Calculated properties

| Formula | Case | Theory | Remark | Oxygen-17 quadrupolar coupling C_Q [MHz] |
|---|---|---|---|---|
| amorphous InGaZnO4 of low density (4.75 g/cm³) | O atom (bonded to 2 Ga and 1 Zn; 3.78 Å from the defect) at interstitial H (charge -1; as a hydroxyl; nearest metals Ga at 2.3 Å, In at 2.6 Å, Zn at 3.0 Å, Ga at 3.1 Å and In at 3.1 Å) | HSE06 on r²SCAN geometries | such values missed their lab check; a learned potential made the glass; metals trap two of the electrons, and in HSE06 such forms are almost never as stable as charge +1 | 6.07 |